Simulation summary

CO2 [Pnma], at 2 GPa
functional: HSE06+D3
longest O bond length in the first coordination shell: 1.161 Å
volume change: -15.45 %

C6H11NO2 [P-1, No. 2]
functional: r²SCAN+D3(BJ)
longest O bond length in the first coordination shell: 1.265 Å

LaTeO [Cmce, No. 64], ε_biax = +0.5% in the (001) plane
functional: r2SCAN
longest O bond length in the first coordination shell: 2.525 Å
ε_⊥ (normal to the (001) plane): -0.379 %

Sr3GeO [Pnma]
functional: r2SCAN
longest O bond length in the first coordination shell: 2.568 Å

HfTa2VO8 [C222], at 12 GPa
functional: r2SCAN
longest O bond length in the first coordination shell: 2.122 Å
volume change: -7.070 %

wadsleyite (Mg2SiO4) [Imma], at 5 GPa
functional: r2SCAN
longest O bond length in the first coordination shell: 2.012 Å
volume change: -2.663 %

CrO2Cl2 [P21, No. 4], at a pressure of 1 GPa
functional: HSE06+D3
longest O bond length in the first coordination shell: 1.551 Å
volume change: -10.64 %

monoclinic Ba2BiTaO6, ε_[100] = +2%, uniaxial
functional: PBEsol
longest O bond length in the first coordination shell: 2.003 Å
average Poisson strain: -0.577 %

C7H8O2Te [P-1, No. 2]
functional: HSE06+D3
longest O bond length in the first coordination shell: 1.422 Å

Cu2InAlO4 [P2/m, No. 10], ε_biax = +0.5% in the (100) plane
functional: r2SCAN
longest O bond length in the first coordination shell: 2.183 Å
ε_⊥ (normal to the (100) plane): -0.515 %

CaCu2O3 [Pmmn, No. 59], ε_biax = -1% in the (001) plane
functional: r2SCAN
longest O bond length in the first coordination shell: 2.019 Å
ε_⊥ (normal to the (001) plane): 1.252 %

C6H14N4O4Te2 [P-1, No. 2], at a pressure of 0.5 GPa
functional: r²SCAN+D3(BJ)
longest O bond length in the first coordination shell: 1.444 Å
volume change: -4.461 %